{"formula": "LaBiO2Se (010) surface", "sg": "P21/m", "case": "6.1 Å film", "xc": "r2SCAN", "ionization potential [eV]": 4.48}
{"formula": "Ca2RhF8", "sg": "C2/m", "case": "(001) surface, 8.5 Å film", "xc": "r²SCAN+D3(BJ)", "ionization potential [eV]": 6.43}
{"formula": "K2NaNbO4 (100) surface", "sg": "I-4", "case": "11.4 Å film", "xc": "r2SCAN", "ionization potential [eV]": 5.15}
{"formula": "KNaPdSe2", "sg": "Cmc21", "case": "(110) surface, 14.3 Å film", "xc": "WC", "ionization potential [eV]": 3.53}